CaO in P63/mmc, (10-10) surface by r²SCAN -> ionization potential 4.42 eV
MgCdS2 in P-4m2, (112) surface by r²SCAN -> ionization potential 6.51 eV
Cu<sub>3</sub>KS<sub>2</sub> in R-3m, (0001) facet by r²SCAN+rVV10 -> ionization potential 2.51 eV
BaCa<sub>2</sub>NSb in P6<sub>3</sub>/mmc, (10-10) facet by r²SCAN -> ionization potential 2.72 eV
GaAl2F7 in Pmc21, (100) surface by r²SCAN -> ionization potential 4.27 eV
Li<sub>2</sub>Sn<sub>2</sub>Te<sub>3</sub> in R-3m, (01-15) facet by r²SCAN+rVV10 -> ionization potential 4.38 eV
ordered CsBr<sub>0.5</sub>Cl<sub>2.5</sub> in P2<sub>1</sub>/m, (010) facet by r²SCAN+rVV10 -> ionization potential 6.45 eV
CuP<sub>2</sub>Se in C2/m, (001) facet by r²SCAN -> ionization potential 4.86 eV
BiSbS3 in Pnma, (100) surface by r²SCAN+rVV10 -> ionization potential 5.81 eV
CrNi<sub>2</sub>O<sub>8</sub>W in Pmma, (211) facet by r²SCAN -> ionization potential 7.34 eV
pyrite-type MnSe2 in Pa-3, (100) surface by r²SCAN -> ionization potential 5.22 eV
α-AlF<sub>3</sub> in R-3c, (01-12) facet by r²SCAN -> ionization potential 10.03 eV